Simulation summary

## CaB<sub>2</sub>O<sub>4</sub> (calcium metaborate) [I-4, No. 82]
DFT-r2SCAN results
formation enthalpy: -2.8 eV per atom
measured: CaB2O4 (Pbcn): formation enthalpy = -2077 kJ/mol, or -3.075 eV/atom (298 K)

## CsNb3Te6 [P-1], wavelength: 555, thickness: 200
DFT-r2SCAN results
remark: only rough, in a semimetal
intermediate-to-maximum principal plasma frequency ratio: 0.41

## Zn<sub>3</sub>P<sub>2</sub>F<sub>2</sub> [P-3m1, No. 164]
DFT-r2SCAN results
average volume per atom: 16 Å³ per atom

## NaInTe2 [I-42d]
DFT-r2SCAN results
r2SCAN starting-point direct band gap: 1.81 eV

## VO(OH)<sub>2</sub> (oxovanadium(IV) hydroxide) [Pmc2<sub>1</sub>, No. 26]
r²SCAN+rVV10 results
density: 3.37 g/cc
signed distance to the hull of all other phases (positive above): 7 meV/atom
cohesive energy E<sub>c</sub>: 4.89 eV per atom
measured: VO(OH)2 (duttonite, C2/c): density = 3.24 g/cm³ (calculated from X-ray cell)

## AgBa<sub>2</sub>LiH<sub>6</sub> [P4/mmm, No. 123]
DFT-HSE06 results
average volume per atom: 13 Å³ per atom

## Pb<sub>5</sub>AgNa [P4/mmm, No. 123]
PBEsol with the coupling to phonons results
Sommerfeld constant γ: 9.35 mJ/(mol K²)

## HfTh<sub>2</sub>Ge<sub>2</sub> [P4/mbm, No. 127]
DFT-r2SCAN results
density: 10.76 g/cc
signed distance to the hull of all other phases (positive above): 92 meV/atom
cohesive energy E<sub>c</sub>: 5.88 eV per atom

## BiIn<sub>13</sub>Ba<sub>2</sub>Te<sub>2</sub> [Cmcm, No. 63]
a learned potential, on a structure that the potential relaxed and DFT didn't results
V<sub>MLIP</sub> (MLIP-relaxed geometry, not DFT-relaxed): 30.02 Å³ per atom
MLFF formation energy E<sub>form</sub> of the MLFF-optimised structure without DFT re-optimisation: -0.432 eV per atom
MLP-predicted formation energy with respect to competing phases for a structure relaxed by the MLP only, without DFT: 34 meV/atom

## ThCa<sub>2</sub>SiN<sub>4</sub> [I-42d, No. 122]
DFT-r2SCAN results
density: 6.08 g/cc
cohesive energy E<sub>c</sub>: 5.64 eV per atom

## RhPdBa<sub>2</sub>N<sub>2</sub> [Pmmm, No. 47]
DFT-r2SCAN results
density: 6.81 g/cc
signed distance to the hull of all other phases (positive above): 57 meV/atom
cohesive energy E<sub>c</sub>: 4.43 eV per atom
DOS at E<sub>F</sub>: 0.40 per eV per atom

## Pt2ZnGa [P4/mmm]
DFT-r2SCAN results
spread of SC gap Δ(k) over the FS, r2SCAN: 207 %
coherence length ξ of the defect-free superconductor calculated with the r2SCAN functional: 3100 nm
clean-limit London penetration depth (r2SCAN): 32 nm
λ<sub>ep</sub>⟨(ħω)²⟩ with the r²SCAN functional: 50 meV²
r2SCAN logarithmically averaged phonon energy ħω_log: 6.3 meV
μ₀H_c(0 K): 3 mT

## kesterite Cu2ZnSiS4 [I-4]
DFT-HSE06 results
formation enthalpy: -0.7 eV per atom

## GeCl<sub>3</sub> [R-3, No. 148]
r²SCAN+D4 results
total (electronic + ionic) dielectric constant: 4

## Sr2PdH4 [I4/mmm], temperature: 600, bands: hse06, doping: 20
Boltzmann transport at a constant relaxation time (r²SCAN's bands fitted to HSE06's, with spin-orbit coupling) results
CRTA Seebeck coefficient α at an n-type carrier density of 10²⁰ cm⁻³ and 600 K: -280 μV K⁻¹
electron conductivity effective mass m*<sub>c</sub> (n = 10²⁰ cm⁻³, T = 600 K): 0.46 m₀
n-type N<sub>v</sub>*K* at 600 K and a carrier density of 10²⁰ cm⁻³: 9.2
power factor S²σ at optimal electron doping at 600 K for a relaxation time of 10 fs: 63.0 μW/(cm K²)
(S²σ)_max for electron doping along the highest-PF axis (CRTA, τ = 10 fs, T = 600 K): 94.3 μW/(cm K²)
thermoelectric power factor (PF) anisotropy ratio, best/worst axis, with electron doping optimized for the best axis (T = 600 K): 168.8

## Hg<sub>3</sub>S<sub>3</sub>O<sub>4</sub> [Cm, No. 8]
DFT-HSE06 results
calculated E<sub>g</sub>^dir: 3.40 eV